1. intermetallic TiFeCoGa in F-43m: mBEEF (remark: doubtful: it includes the strain energy of another functional's geometry) heat of formation -0.55 eV/atom
2. Rb2RhCo2S4 in Fmmm, (110) surface, 4.9 Å film: DFT-LDA magnetic moment per atom 0.56 Bohr magnetons per atom
3. strontium gold phosphide (SrAuP) in P-6m2, (11-20) surface, film thickness 10.6 Å: MS1 density of states within about 0.2 eV of the Fermi energy 0.077 states/eV per atom
4. bismuth lead tin oxide (Bi2PbSnO6) in R3: GGA-PBEsol heat of formation -1.34 eV/atom